Calculated properties

[HSE06] alpha-cristobalite SiO2 (P4_12_12), Be_Si defect, on 1 of 8 sublattice sites: length of lattice vector a = 5.107 Å, cell length c = 6.854 Å, avg. dopant–NN distance (4 neighbors) = 1.578 Å, relative change in mean atomic volume = -1.672 %
[r2SCAN+rVV10] PdPtTe2Se2 (P2_1/c), P_Se defect, on 1 of 8 sublattice sites: length of lattice vector a = 6.375 Å, b = 6.370 Å, cell length c = 6.427 Å, avg. dopant–NN distance (3 neighbors) = 2.448 Å, relative change in mean atomic volume = -0.743 %
[r2SCAN] Si4CGe3 (Pmm2): length of lattice vector a = 3.696 Å, b = 7.458 Å, cell length c = 5.230 Å
[r2SCAN] RuY3I3 (P2_1/m): length of lattice vector a = 8.797 Å, b = 4.235 Å, cell length c = 12.29 Å